{"formula": "CHCO* dissociation into CH* and CO* on Rh(211)", "xc": "harmonic transition-state theory on r2SCAN+rVV10//rev-vdW-DF2", "remark": "the same calculation in rev-vdW-DF2 missed its lab check on barriers; the slab's lower magnetic state isn't used", "log10 of the forward rate constant in s⁻¹ (200 °C)": 5.5, "log10 of the forward rate constant in s⁻¹ (300 °C)": 6.9, "log10 of the forward rate constant in s⁻¹ (400 °C)": 8.0, "log10 of the backward rate constant in s⁻¹ (300 °C, per site at unit coverages)": -1.7}
{"formula": "B4 Al0.75Sc0.25N with 8.33% P occupancy of the anion site", "case": "stress-free, single Al36Sc12P4N44 special quasirandom structure, collective polarization reversal through the hexagonal-BN-like intermediate", "xc": "r2SCAN meta-GGA", "remark": "the same calculation in r2SCAN+rVV10 missed its lab check; real films switch at far lower fields", "intrinsic coercive field from the path's steepest slope (forward) [MV/cm]": 25.2, "intrinsic coercive field from the path's steepest slope (backward) [MV/cm]": 22.8}